Calculated properties

r2SCAN run on AgCrTe2 (space group R-3m), (10-10) surface, 4.5 Å film finished: specific surface energy = 0.48 J/m2
MACE-MPA-0 (machine-learned potential) run on Fe₂CoPtNi₂ (space group P4mm, tetragonal), (110)-oriented surface, t_film = 5.5 Å finished: specific surface energy = 2.16 J/m2